With DFT (r2SCAN), we obtain for CsNpO4 [P4/mmm] a minimum neptunium–oxygen bond distance d$_{min}$ of 1.83 angstrom and a minimum cesium–oxygen bond distance d$_{min}$ of 3.29 angstrom.
Calculations on TaW5Mo6 [Immm] with DFT (r2SCAN) yield an electronic density of states at the Fermi level N(E$_{F}$) of 0.43 per eV per atom.
With DFT (r2SCAN), we obtain for FePt [Cm] a μ$_{0M}$ of 1.46 T and a spin polarisation at the Fermi level of -55 %. Experiment gives FePt (L1_0, P4/mmm) a saturation magnetisation of 1.433 T (298 K).
Calculations on trigonal Bi$_{2}$LaFr$_{3}$O$_{6}$ [P-3m1] with r2SCAN+rVV10 shifted to the HSE06 gap yield a static index of refraction (electronic only) of 1.98, an electronic dielectric constant of 3.94, a n(589 nm) of 2.05, a birefringence in the long-wavelength limit of 0.048, a double refraction for 589 nm light of 0.057 and an Abbe number (ν$_{d}$) of 20.